With r2SCAN+rVV10, we obtain for a Hf atom (in C6H18HfN3; bonded to 3 N, and to C of the surface) of the adsorbed product of the step C-H* + Hf(NMe2)4 → C-Hf(NMe2)3* + HNMe2 on diamond(111), with one H on each top C atom (adsorbed at a surface density of 1.14 × 10¹⁴ per cm²) (remark: the product may have lower forms) an interatomic distance between bonded Hf and N atoms of 2.03 angstrom, a Hf–C bond length to the surface of 2.47 angstrom and a height h above the top non-H atom of the adsorbate-free slab of 2.6 angstrom.

With DD-PBE0 on HSE06 geometries, we obtain for Ti incorporated on the Y sublattice (Ti_Y) in bixbyite O3Y2 (charge 0, spin 1/2, on the Y site with 6 O at a mean 2.28 Å, about S6 symmetry, nucleus: Ti with 6 O at 2.14 to 2.16 Å, part of the defect and with the most spin) (remark: not checked against measurements) a ⁴⁷Ti quadrupolar coupling constant of -29.9 MHz.

With rev-vdW-DF2//r2SCAN+rVV10, we obtain for the etch step (*Sb)2(*SbH)GaBr → the surface without it + GaBr(g) (GaBr leaving; once the site has reacted with 1 HBr) on (110)-oriented GaSb with a clean surface (simulation cell with a 1.58 nm² cross-section parallel to the surface) (remark: not checked against measurements; it's only for a move to another site; the saddle may be that of another motion) an activation energy Ea of 1.43 eV, a backward barrier from the adsorbed product state of 0.73 eV and an overall activation barrier including product desorption (maximum energy increase from any state to a subsequent one) of 1.57 eV.

With HSE06, we obtain for interstitial H near the interface of SiO2 on Si0.75Ge0.25(110) strained to Si (4.3 Å into the amorphous SiO2 from interface 1, bonded to 1 Si at charge +1, bonded to 1 Si at charge -1) (remark: one site in one model; one charge is only metastable; its rebonding leaves an atom further out short of a bond; this method missed its lab check; includes rebonding) a mass-weighted distortion ΔQ (0/-1) of 6.2 amu^½ Å.

Calculations on one Ne atom in TiSi2O6 glass (at one cell's bottleneck, in a ring of 2 Ti, 4 Si and 6 O atoms, centred 1.91 Å from the nearest atom of the undisturbed glass, closest contact Ne to O 2.45 Å) with PBE0-D3(BJ) on r2SCAN+rVV10 geometries (remark: not checked against measurements; a learned potential made the glass; counted from a lower form of the glass) yield a diffusion activation energy ED (maximum along the most favourable pathway through the glass, measured from the most stable site) of 0.59 eV.

With HSE06, we obtain for the oxygen vacancy near the interface between Al2O3 and In-terminated InP(001) (3.3 Å into the amorphous Al2O3 from interface 2, the lower cation-terminated (001) face of InP against Al2O3, at a site bonded to 3 Al) (remark: one site in one model; a nearby site is lower; a lower state of another sort isn't counted; includes a wider rearrangement of the stack; a lower structure may be missing; this method missed its lab check) an effective correlation energy U for defect charge q = +1 of -1.18 eV.

Calculations on an O atom (bonded to 3 Ga at 1.85 to 1.97 Å) in amorphous oxide with a metal composition of In:Ga:Zn = 1:4:1 (quenched structure 7, no defects) with r2SCAN (remark: such values missed their lab check; a learned potential made the glass) yield a ¹⁷O NMR quadrupolar coupling parameter C_Q of 6.26 MHz and a ηQ of 0.25.

Calculations on the band of the torsion of SH bonded to Zn (mixed with the torsion of SH2 bonded to Zn; one mode per cell) at the reacting site before the step S-H* + HfCl4 → S-HfCl3* + HCl on (110) face of zinc-blende ZnS covered with one H2S per outermost zinc atom, with one in three molecules dissociated into SH and H (cell covering 1.2 square nanometres) with rev-vdW-DF2 (remark: less sure, as it couples to atoms that were held) yield a harmonic frequency of 437 cm⁻¹.